Computed values

crystal & symmetry & system & functional & remark & result \\
\hline
CrCo$_3$ & I4/mmm & - & WC & doubtful: the run may have ended in a false, metastable or unconverged electronic or spin state & density of states within about 0.2 eV of the Fermi level 1.640 states/eV per atom; mean Fermi velocity 1.931 10⁵ m/s; largest spin moment on one atom 0.000 μB \\
Ti$_3$In & P4/mmm & - & HISS & - & density of states within about 0.2 eV of the Fermi level 0.566 states/eV per atom \\
Pd3Co2In2 & C2/m & +1.5% biaxial strain in the (100) plane & r²SCAN & - & density of states within about 0.2 eV of the Fermi level 0.481 states/eV per atom; spin polarisation near the Fermi level -35.02 %; largest spin moment on one atom 1.929 μB \\
YbNi$_2$As$_2$ & I4/mmm & +2% biaxial strain in the (100) plane, other dimensions held & HSE & - & density of states within about 0.2 eV of the Fermi level 0.361 states/eV per atom; energy relative to the unstrained cell 10.05 meV/atom; mean in-plane stress, positive in tension 4.519 GPa \\